Calculated properties

HfCuSn (P4/nmm) by vdW-DF-C09 => electronic density of states near the Fermi level (within about 0.4 eV) 0.414 states/eV per atom
B6 Ni1 Ta8 (Amm2, No. 38), intermediate pair by r²SCAN+SOC => electronic density of states near the Fermi level (within about 0.4 eV) 0.475 states/eV per atom
Bi3 O1 Se3 (P6_3/m, No. 176), neutral vacancy on the bismuth sublattice, 28 atoms per supercell by r²SCAN+SOC (remark: doubtful) => electronic density of states near the Fermi level (within about 0.4 eV) 0.197 states/eV per atom
Zr10Ga6N (P-31m) by BEEF-vdW => electronic density of states near the Fermi level (within about 0.4 eV) 0.843 states/eV per atom
Ga1 Mg4 Rh1 (I4/mcm, No. 140), gallium-site zinc, on 1 of 4 sublattice sites by DFT (PBEsol) => electronic density of states near the Fermi level (within about 0.4 eV) 0.395 states/eV per atom
auricupride (AuCu3) by N12 => electronic density of states near the Fermi level (within about 0.4 eV) 0.276 states/eV per atom
V12Ga3Sn (Pmmm), neutral Ga vacancy (site 1 of 2), 32-atom cell by r²SCAN+SOC => electronic density of states near the Fermi level (within about 0.4 eV) 1.238 states/eV per atom
Ni2 Pd1 Sn1 (P4/mmm, No. 123), tin-site indium, with 25% indium by r2SCAN meta-GGA => electronic density of states near the Fermi level (within about 0.4 eV) 0.865 states/eV per atom
As1 Co2 Sc5 (Fmmm, No. 69), neutral vacancy on the scandium sublattice (9-fold site), 32 atoms per supercell by DFT (PBEsol) => electronic density of states near the Fermi level (within about 0.4 eV) 0.956 states/eV per atom
Fe1 Ta1 Ti1 (Imma, No. 74) by AM05 => electronic density of states near the Fermi level (within about 0.4 eV) 0.982 states/eV per atom, spin polarization near the Fermi level 9.64 %, largest single-site spin moment (m_max) 1.052 Bohr magnetons
Sr2Ni (P-1) by HSE12s+SOC => electronic density of states near the Fermi level (within about 0.4 eV) 0.711 states/eV per atom
Ir2 Pt1 Rh1 (P4/mmm, No. 123), neutral platinum antisite on the iridium site, 32 atoms per supercell by BEEF-vdW => electronic density of states near the Fermi level (within about 0.4 eV) 1.351 states/eV per atom